Computed values

NbCo2Al3 in P4/mmm, Zn substituting for Al (8-fold site), 1 in 12 / PBEsol / density of states within about 0.4 eV of the Fermi energy 0.501 states/eV per atom
SrCa8Pd6 in R-3, rhombohedral, Vac_Pd^{0} defect, 30-atom cell / HSE06 / density of states within about 0.4 eV of the Fermi energy 0.405 states/eV per atom
Hf2TiN3 in P21/m, C substituting for N (next to 5 Hf and 1 Ti), 1 in 12 / r²SCAN / density of states within about 0.4 eV of the Fermi energy 0.344 states/eV per atom
TiPd12Sn3 in P4/mmm, tetragonal / r2SCAN+D3(BJ)+SOC / density of states within about 0.4 eV of the Fermi energy 0.288 states/eV per atom
BaNi4Au8 in I4/mmm, tetragonal, Ni_i^{0} defect, 26-atom cell / SCAN+rVV10 / density of states within about 0.4 eV of the Fermi energy 0.909 states/eV per atom
Ti2Rh in I4/mmm, tetragonal / rev-vdW-DF2 / density of states within about 0.4 eV of the Fermi energy 0.642 states/eV per atom
Hf6InAl in P4/mmm, Pb substituting for Al, 1 in 4 / r2SCAN+rVV10 / density of states within about 0.4 eV of the Fermi energy 0.804 states/eV per atom
TaTi2Nb3Pt2 in C2, monoclinic / r²SCAN / density of states within about 0.4 eV of the Fermi energy 0.700 states/eV per atom / mixing energy relative to Ta3Nb3Pt2 and Ti3Nb3Pt2 in the R32 structure -11.21 meV per atom
ordered Pt2Ge0.5Si0.5 in P4/mmm, tetragonal, Sn_Ge defect, 1 in 4 / HSEsol / density of states within about 0.4 eV of the Fermi energy 0.219 states/eV per atom
SrTiIr in P4/nmm, tetragonal, Mo_Ti defect, 1 in 8 / PBEsol / density of states within about 0.4 eV of the Fermi energy 0.909 states/eV per atom
TaVFe4 in F-43m / HSE06 / density of states within about 0.4 eV of the Fermi energy 0.298 states/eV per atom / near-E_F spin polarization 49.14 % / highest spin magnetic moment among all atomic sites 2.752 μB
RhCu7 in Fm-3m, cubic, N_i^{0} defect, 32-atom cell / TM / density of states within about 0.4 eV of the Fermi energy 0.395 states/eV per atom
BaMgInGa3 in P3m1, trigonal / r²SCAN / density of states within about 0.4 eV of the Fermi energy 0.458 states/eV per atom / mixing energy relative to BaMgGa4 and BaMgIn4 in the P6/mmm structure 25.81 meV per atom
Pd4Bi4TeSe3 in R3 / r²SCAN / density of states within about 0.4 eV of the Fermi energy 0.399 states/eV per atom / mixing energy relative to PdBiSe and PdBiTe in the P213 structure 8.210 meV per atom
Ti6Sn2O in Fm-3m, cubic, Vac_Sn^{0} defect, 36-atom cell / HSE06 / density of states within about 0.4 eV of the Fermi energy 0.679 states/eV per atom
Ti5Ni4P4 in P-1, Co substituting for Ni, 1 in 8 / r2SCAN+rVV10 / density of states within about 0.4 eV of the Fermi energy 0.661 states/eV per atom
TaNbMoS5Se in P1 / rev-vdW-DF2 / density of states within about 0.4 eV of the Fermi energy 0.612 states/eV per atom
Nb3WMo4 in P4/mmm, tetragonal, Bi_W defect, 1 in 4 / optB88-vdW / density of states within about 0.4 eV of the Fermi energy 0.691 states/eV per atom
Zr5Ge3 in P63/mcm, hexagonal, Sn_Ge defect, 1 in 12 / r2SCAN+D3(BJ)-ATM+SOC / density of states within about 0.4 eV of the Fermi energy 0.507 states/eV per atom
Sr4Ru2CoNiSi4 in I-42m / r²SCAN / density of states within about 0.4 eV of the Fermi energy 0.540 states/eV per atom / Hill shear modulus 30.22 GPa / E_VRH 71.95 GPa / mixing energy relative to Sr2RuCoSi2 and Sr2RuNiSi2 in the P-4m2 structure -1.240 meV per atom / isotropic Poisson ratio (VRH) 0.190 / speed of sound (longitudinal, polycrystalline) 4.197 km s⁻¹
ScAuCuGa in F-43m, cubic / HSE06 / density of states within about 0.4 eV of the Fermi energy 0.263 states/eV per atom
V2CuAl in P4/mmm, tetragonal, Al_Cu^{0} defect, 32-atom cell / r²SCAN / density of states within about 0.4 eV of the Fermi energy 0.707 states/eV per atom
La2RhNi3Si4 in P-4m2 / HSE06 / density of states within about 0.4 eV of the Fermi energy 0.433 states/eV per atom
Sr2AgCu3Sb4 in P-4m2, neutral Cu vacancy (5-fold site), 30-atom cell / r2SCAN+SOC / density of states within about 0.4 eV of the Fermi energy 0.340 states/eV per atom